DFT results

corundum-type rhodium(III) oxide(0001) surface, t_film = 9.3 Å
functional: PBE
ionization energy: 4.98 eV

BN [P-6m2], sheet, 1 layer
functional: LDA
electron affinity: 1.62 eV
experimental value: BN (cubic, F-43m): electron affinity -0.3 eV

niobium nitride(110) surface [I4₁md, tetragonal], t_film = 6.1 Å
functional: PBEsol
mean distance to the nearest neighbour: 2.120 Å
distance between the film's outermost nuclei: 4.953 Å
shortest distance between two atoms: 2.100 Å

Ta₂WSi₆ [C222, orthorhombic]
functional: PBEsol
energy of formation: -0.51 eV/atom

chromium nitride [I4/mmm, tetragonal], substitutional carbon on the nitrogen site, on 1 of 16 sublattice sites
functional: PBEsol
lattice constant a: 2.878 Å
lattice constant c: 4.066 Å
mean distance from the doped site to its 6 nearest neighbours: 1.989 Å
change in volume per atom: -0.306 %

iron monoaluminide [Pm-3m, cubic]
functional: LDA
net moment: 0.30 μB/atom

GaSc2N3 [P3m1], neutral Ga-on-Sc antisite (site 2 of 4), 36-atom cell, from the pure elements
functional: PBEsol
remark: doubtful: it includes the strain energy of another functional's geometry
defect formation energy: 2.92 eV

PbZnPF(100) surface [P4/nmm, tetragonal], t_film = 5.9 Å
functional: HSE06@PBE
electron affinity: 3.87 eV

ordered HgSe₀.₅Te₀.₅(11-20) surface [R3m, rhombohedral], t_film = 9.0 Å
functional: PET-MAD-S 1.6 (machine-learned potential)
surface energy: 0.17 J/m2

Rb3As5O9 [P31m], neutral Rb vacancy, 34-atom cell, from the pure elements
functional: TPSS
remark: doubtful: it includes the strain energy of another functional's geometry
defect formation energy: 4.08 eV

lithium bismuthate(11-20) surface [R-3c, rhombohedral], t_film = 8.2 Å
functional: PBE
electron affinity: 7.03 eV

Al₂CTe(11-20) surface [R3m, rhombohedral], t_film = 5.4 Å
functional: PBEsol
ionization energy: 4.39 eV

ordered Mg₀.₁₂₅Zn₀.₈₇₅S [P3m1, trigonal]
functional: MACE-MPA-0 (machine-learned potential)
bulk modulus: 67 GPa

ordered W₀.₂₅Mo₀.₇₅STe [Pm, monoclinic], neutral vacant molybdenum site (site 3 of 3), 24-atom supercell
functional: rev-vdW-DF2
remark: doubtful
net spin moment of the cell: 0.445 μB
largest spin moment on one atom: 0.155 μB

4H-gallium selenide, atomically thin sheet, number of layers: 4
functional: PET-OMAD-S+D3(BJ) (machine-learned potential)
cleavage energy: 0.49 J/m2

ilmenite-type lithium niobate(10-11) surface [R-3, rhombohedral], t_film = 13.0 Å
functional: PBE
theoretical smallest direct gap: 3.700 eV
experimental value: bulk LiNbO3 (R3c): smallest direct gap 3.9 eV (single crystal, 298 K, direct transition)